Computed values

Within detailed balance with unit sticking on rev-vdW-DF2, SiF₄ on Ir(111) (remark: this method missed its lab check on binding energies) is found to have a log10 of the thermal desorption rate constant k_des in s⁻¹ at 200 °C of 13.0, a log10 of the thermal desorption rate constant k_des in s⁻¹ at 300 °C of 13.2 and a log10 of the thermal desorption rate constant k_des in s⁻¹ at 400 °C of 13.3.
cubic Ru (ruthenium metal) (Fm3̄m) (stretched along [100], otherwise unconstrained) was studied in DFT-r2SCAN (remark: past the first instability in r2SCAN), where its true stress at 7.5% tensile strain equals 24.4 GPa, its true stress at 10% tensile strain equals 31.3 GPa, its true stress at 12.5% tensile strain equals 37.5 GPa, its true stress at 15% tensile strain equals 42.6 GPa, its true stress at 17.5% tensile strain equals 46.2 GPa and its true stress at 20% tensile strain equals 48.4 GPa.
Within DFT-r2SCAN, an O atom (neighbours Ga at 1.97 Å (which has 6 O), Ga at 2.00 Å (5 O), In at 2.11 Å (6 O), In at 2.30 Å (5 O); 3.09 Å from the defect) at an O vacancy (charge +1; the missing O was bonded to 1 In, 2 Ga and 1 Zn; nearest metals In at 2.1 Å, Ga at 2.4 Å, Zn at 2.6 Å, Ga at 2.8 Å and Zn at 3.2 Å) in amorphous oxide with a metal composition of In:Ga:Zn = 1:4:1 (remark: a learned potential made the glass; this form is never the stable one in HSE06) is found to have an integrated s spin density within the atom's PAW sphere of 0.005 electrons and a p-orbital spin population in the atom's PAW sphere of 0.036 electrons.
Within HSE06 at r2SCAN's lattice, the C_O-Hᵢ complex in bixbyite indium(III) oxide (C1-symmetric defect with net charge -1) is found to have a d(H–C) at the defect of 1.095 Å.
the wet-etch step in which HF in water breaks the Ga-As bond of the GaAs cluster model GaCl₂(H₂O)-AsH₂ (3 added explicit waters, c(etchant) = 1 mol/L, via initial addition of the new group to the metal) was studied in r2SCAN-D4/SMD//B3LYP-D4 (remark: this method missed its lab check; the metal has fewer neighbors than in many solids, so may react far more easily than its film; the metal may hold too few waters; ωB97M-V's barriers on metals are below measured ones), where its Gibbs free energy of activation ΔG‡ at 25 °C for the greatest climb from the reactants or any previously reached minimum equals 39.0 kJ/mol and its per-bond log10 TST rate (rate in s⁻¹) for 1 M etchant at T = 25 °C equals 6.0.
Within r2SCAN+rVV10, H/Al(111) with 1.2 H atoms nm⁻² adsorbed on the originally clean surface (0.83 nm² slab cell) (remark: from a provisional projection) is found to have a mean ICOHP per H–Al bond for H adsorbed in an fcc hollow and coordinated to 3 Al of -2.00 eV and an average H-Al bond order (ICOBI) for added H at an fcc hollow site bonded to 3 Al of 0.26.
An O atom (bonded to 2 In and 2 Ga; 3.19 Å from the defect) at interstitial H (charge +1; as a hydroxyl; nearest metals In at 2.3 Å, Ga at 2.4 Å, In at 2.5 Å, Ga at 2.6 Å and Ga at 2.9 Å) in InGaZnO₄ (amorphous) was studied in HSE06 on r2SCAN geometries (remark: such values missed their lab check; a learned potential made the glass), where its ¹⁷O C_Q equals -1.36 MHz.
Within r2SCAN with semicore states, an O atom (bonded to 2 In, 1 Ga and 1 Zn at 1.84 to 2.23 Å) in amorphous oxide with a metal composition of In:Ga:Zn = 4:2:3 (melt-quench model no. 6, without defects) (remark: such values missed their lab check; a learned potential made the glass) is found to have a ¹⁷O C_Q of -3.31 MHz.
A C atom (in a molecule with no bond to the surface; bonded to 3 H and C; one of 4 alike) of intact adsorbed Si(OEt)4 on α-cristobalite SiO₂(101) slab with single (Q3) silanols at a coverage of 4.9 nm⁻² (surface coverage 0.61 nm⁻²) was studied in HSE06 ΔSCF on r2SCAN+rVV10 geometries (remark: its lab check passed, but had no case like this), where its BE(C 1s) relative to E_vac of the surface prior to adsorption (single-line experimental calibration) equals 290.66 eV.
the reaction RuCl(CO)2* → RuCl(CO)* + CO* on Ru/Si-terminated CsCl-type RuSi(110) was studied in RPBE//rev-vdW-DF2, where its reaction barrier measured from the adsorbed reactant equals 0.92 eV.
Be on Ta's site in B-Ta2O5 (C2/c) (with the pure elements as reservoirs) was studied in r2SCAN with HSE06 band edges (remark: not checked against measurements), where its defect formation enthalpy with the Fermi energy at midgap equals 5.96 eV and its equilibrium charge state for a mid-gap Fermi level equals -3 e.
the gas-phase reaction TiCp2Me2 → TiCp2Me + Me was studied in a collision-limit estimate on PBE0-D3(BJ) (remark: not checked against measurements), where its upper-bound log10 k(p→∞) at 200 °C, with k in s⁻¹ equals 1.1, its upper-bound log10 k(p→∞) at 300 °C, with k in s⁻¹ equals 4.2 and its upper-bound log10 k(p→∞) at 400 °C, with k in s⁻¹ equals 6.4.
The reaction [C4H9S]* + Ru(EtCp)2 → EtCp* + [C4H9S]Ru(EtCp) (Ru(EtCp)2 = bis(ethylcyclopentadienyl)ruthenium) at a full inhibitor layer of butanethiol (bound by BuSH → C4H9S* + ½ H2; 5.9 per nm²) on bare Mo(110) (1.54 nm² cell, gas at 10 Pa) was studied in transition-state theory on optB88-vdW//r2SCAN+rVV10 (remark: not checked against measurements; a structure isn't fully relaxed; an inhibitor lifts off the surface, over an unknown barrier; from a constrained structure, not a true saddle; the final products' energy is unknown; with estimated vibrations), where its log10 of the net rate per site in s⁻¹ at 150 °C, ignoring competing reactions equals -99.5, its log10 of the net rate per site in s⁻¹ at 250 °C, ignoring competing reactions equals -80.8 and its log10 of the net rate per site in s⁻¹ at 350 °C, ignoring competing reactions equals -68.0.
Within DFT-r2SCAN, Sc-doped wurtzite GaN with Sc on 16.7% of cation sites, filling adjacent (0001) planes one after another (unstrained Ga₄₀Sc₈N₄₈ supercell) (remark: the same calculation in r2SCAN+rVV10 missed its lab check) is found to have an ion-clamped dielectric constant perpendicular to c of 5.64 and an out-of-plane optical dielectric constant (parallel to c) of 5.68.
Within r2SCAN-D4//ωB97X-D3(BJ), the gas-phase dissociative ionization e⁻ + SnMe3(dmae) → SnMe2(dmae) + CH3⁺ + 2 e⁻ (dmae: 2-dimethylaminoethoxo) (remark: not checked against measurements) is found to have a 0 K thermochemical limit for the reaction of 12.60 eV.
the gas-phase reaction AlH2Et → AlH + C2H6 was studied in r2SCAN-D4//PBE0-D3(BJ) (remark: not checked against measurements), where its ΔrH(298 K) equals 120.9 kJ/mol.
Within r2SCAN+rVV10//rev-vdW-DF2, the adsorbed TaNF species on the N-terminated (101̄1) facet of ε-phase TaN (remark: the same calculation in rev-vdW-DF2 missed its lab check) is found to have a formation energy relative to Ta(s), HF(g), NH₃(g) and H₂(g) of -3.20 eV.
Within rev-vdW-DF2 on r2SCAN+rVV10 geometries, one Xe atom in amorphous SiOCN with 11 at.% H (Si₄₀O₄₀N₁₈C₁₀H₁₄ model) (migration bottleneck in a single cell, within a ring of 8 Si, 1 C, 2 N and 5 O, nearest atom of the unperturbed glass 2.14 Å from the center, Xe–H the shortest contact at 2.49 Å) (remark: not checked against measurements; the glass is a bond-switching model) is found to have a permeation barrier (highest point on the lowest-barrier path through the glass, relative to the free gas) of 1.55 eV and a migration barrier from the lowest-energy site to the highest saddle point on the most favorable path through the glass of 1.69 eV.
the gas-phase reaction Ir(MeCp)(chd) + H2O → Ir(OH)(chd) + MeCpH (chd: 1,3-cyclohexadiene) was studied in transition-state theory on CCSD(T)//PBE0-D3(BJ) (remark: not checked against measurements; the saddle lies below the separated products; the barrier from the reactants' complex may be much higher), where its log10 of the pseudo-first-order rate coefficient (s⁻¹) at 200 °C under 100 Pa of the co-reactant equals -16.4, its log10 of the pseudo-first-order rate coefficient (s⁻¹) at 300 °C under 100 Pa of the co-reactant equals -13.2 and its log10 of the pseudo-first-order rate coefficient (s⁻¹) at 400 °C under 100 Pa of the co-reactant equals -10.9.
Al substituting for Cu at the metastable form of the coincidence interface of Al-terminated θ-CuAl2(001) with N-terminated WC-type TaN(0001) (interface supercell with 3:15 surface cells, twist 15°, TaN strain components 0.1% and -3.7%, 1 antisite atom per 1.08 nm²) was studied in DFT-r2SCAN (remark: not checked against measurements; an idealized interface, with no sites tried inside the TaN; the clean interface may be only metastable; a lower structure may exist), where its solute binding energy at the most stable site relative to a substitutional site in bulk CuAl₂, negative if bound equals -0.90 eV.
Within rev-vdW-DF2 on r2SCAN+rVV10 geometries, the reaction Si-C + NH3 → Si-NH2 + H-C of one molecule with one Si-C bond in hydrogenated amorphous silicon carbonitride (a-SiCN:H, 39 at.% H, Si₃₆N₂₂C₂₈H₅₄ cell) (attack on Si bonded to 1 N and 3 C, cleaving one typical 1.9 Å bond to C that carries 1 H and 3 Si, at 104°, 110° and 121° to that bond) (remark: barely checked against measurements; the glass is a bond-switching model; probably about 0.2 eV too low, to judge by coupled cluster on molecules) is found to have a transition-state energy relative to the gas-phase molecule and pristine glass of 2.67 eV and an E_a (from the molecule's lowest state next to the bond) of 2.51 eV.
monoclinic AuAl (P2₁/m) (0.2 at.% Au-rich, unit cell with β = 92°) was studied in r2SCAN + dilute-defect thermodynamics (remark: this method missed its lab check on diffusion in compounds), where its effective activation energy at 300 °C of diffusion by the Al vacancy, formation plus migration (across (100)) equals 1.13 eV and its effective activation energy at 300 °C of diffusion by the Au interstitial, formation plus migration (across (100)) equals 2.26 eV.
Within DD-RSH-CAM, the Zr_Al defect in YAG (yttrium aluminum garnet) (Ia3̄d) (16a site, CN = 6 (O), d_avg = 1.92 Å) (remark: a lower state may be missing; a charge may not be stable; this method missed its lab check on levels) is found to have a 300 K emission peak width (FWHM) for capture of a VBM hole by the 0 charge state of 0.75 eV.
Within r2SCAN-D4//ωB97X-D3(BJ), gas-phase ligand exchange between GaF₃ and BH₃ to form GaHF₂ and BH₂F (remark: not checked against measurements) is found to have a reaction enthalpy ΔH_r (298 K) of -97.0 kJ/mol.
Within DFT-r2SCAN, Ga diffusing by the vacancy mechanism in orthorhombic TiSi₂ (titanium disilicide) (Fddd) (Si-site species + V_Si pair, cell setting a < b < c, chemical-potential range cut off by elemental precipitation or spontaneous vacancies, stability against other compounds not imposed) (remark: this method missed its lab check; diffusion in real samples may be far faster) is found to have a Ti-rich activation energy for diffusion via equilibrium vacancies of 2.19 eV and a Si-rich activation energy for diffusion via equilibrium vacancies of 2.98 eV.
Within ωB97M-V//r2SCAN+rVV10, AlMe3 adsorbed on Si(100)-(2×1), with one Cl on each dimer atom (coverage 0.85 per nm², reacted: split into AlC2H6Cl (with Cl from the surface, unbound) and CH3 (on Si), 1 Al-C bond opened) (remark: not checked against measurements; counts from the monomer, though the vapour can be largely dimers; other products may be lower) is found to have an adsorption energy with surface reaction, referenced to the gas-phase molecule (exothermic negative) of -1.48 eV.
the reaction TiNBr3* → TiNBr2* + Br* on N/Ti-terminated TiN(100) was studied in harmonic transition-state theory on RPBE//rev-vdW-DF2, where its lg(k_fwd/s⁻¹) at 200 °C equals 8.2, its lg(k_fwd/s⁻¹) at 300 °C equals 9.0, its lg(k_fwd/s⁻¹) at 400 °C equals 9.5 and its 300 °C reverse rate constant per site at unit coverages, log10(k/s⁻¹) equals 7.6.
an isolated Mo adatom on Ta(110) whose top layer contains Pt at a fraction of 1/4 was studied in transition-state theory on RPBE with r2SCAN+rVV10's prefactor (remark: not checked against measurements; the added element's arrangement is assumed; the prefactor is assumed, and may be tenfold off), where its exchange frequency per pathway with a surface atom at 25 °C equals 9.6e-07 s⁻¹, its exchange frequency per pathway with a surface atom at 100 °C equals 0.0059 s⁻¹, its exchange frequency per pathway with a surface atom at 250 °C equals 130 s⁻¹ and its exchange frequency per pathway with a surface atom at 400 °C equals 31000 s⁻¹.
P42/nmc tetragonal Hf₀.₅Zr₀.₅O₂ containing 6.25% titanium on the metal sites (Hf₁₅Zr₁₅Ti₂O₆₄ SQS supercell, one configuration, matched to the polar phase's (001) plane at 0% biaxial strain, own lowest-energy orientation) was studied in HSE06 on r2SCAN+rVV10 geometries (remark: not checked against measurements), where its top of the occupied states relative to that of the polar orthorhombic Pca2_1 film, anion-aligned equals -0.14 eV and its conduction band minimum relative to that of the polar Pca21 film (aligned at the anions) equals 0.35 eV.
Within r2SCAN on r2SCAN+rVV10 geometries, a Si atom (in Cl3Si; bonded to 3 Cl, and to Rh of the surface) of reacted SiCl4 (split into Cl3Si (on Rh) and Cl (on Rh)) on pristine Rh(111) (surface coverage 1.01 nm⁻²) (remark: other products may be lower) is found to have an initial-state Bader charge of Si (no core hole) of 2.27 e, a final-state partial charge on Si from Bader analysis, including the charge of the core hole of 1.36 e and a change in adsorbate Bader electron population from the ground state to the core-hole state (overestimates electron transfer) of 1.25.
Within r2SCAN+rVV10, monoclinic P21/c ZrO₂ doped with 6.25% Ge on the cation sites (Zr₃₀Ge₂O₆₄ SQS supercell, one configuration, matched to the polar phase's (001) plane at +3% biaxial strain, own lowest-energy orientation) is found to have an effective coordination number of Ge of 5.0, a mean bond distance of Ge to its bonded neighbours of 1.893 Å, an effective coordination number of Zr of 6.4, a mean bond distance of Zr to its bonded neighbours of 2.137 Å, an effective coordination number of O of 3.2 and a mean bond distance of O to its bonded neighbours of 2.120 Å.
Ni3Sn-type Mg₀.₇₅Cd₀.₂₅ (at the r2SCAN equilibrium geometry) was studied in PBEsol + Boltzmann transport with a constant mean free path (remark: the same calculation in r2SCAN missed its lab check), where its apparent carrier density 1/(e·abs(⟨R_H⟩)) at 295 K equals 3.53 ×10²² cm⁻³ and its Hall mobility per nm of mean free path at 295 K equals 1.35 cm2/V·s.